Ti2NbGe in P4/mmm by r2SCAN meta-GGA → Fermi-level DOS projected onto Ti 3d orbitals (per eV per Ti atom) 0.95, Fermi-level DOS projected onto Nb 4d orbitals (per eV per Nb atom) 0.68, Fermi-level DOS projected onto Ge 4s orbitals (per eV per Ge atom) 0.012, Fermi-level DOS projected onto Ge 4p orbitals (per eV per Ge atom) 0.25
europium ruthenium osmium phosphide EuRuOsP2 in I-4m2 by r2SCAN meta-GGA → occupation n_5d per Eu atom 1.7, occupation n_4f per Eu atom 6.8, barycentre of the filled part of the Eu 4f band referenced to the Fermi energy -0.46 eV, occupation n_4d per Ru atom 7.4, barycentre of the filled part of the Ru 4d band referenced to the Fermi energy -3.09 eV, occupation n_5d per Os atom 7.1
IrTe6Cl3 in R-3c by r2SCAN shifted to the HSE06 gap + SOC → static refractive index n(0) 3.18, electronic dielectric constant 10.1, index of refraction at 589 nm 4.10, optical birefringence (λ → ∞) 0.276, birefringence at 589 nm 0.630, photon energy hν at the 1 per micron onset of direct absorption 1.77 eV
potassium tantalum bromide K2TaBr6 in P21/c by r2SCAN+rVV10 → abs(m_spin) on Ta (SOC) 0.59 μ_B, total spin moment (SOC included) 0.97 μB per formula unit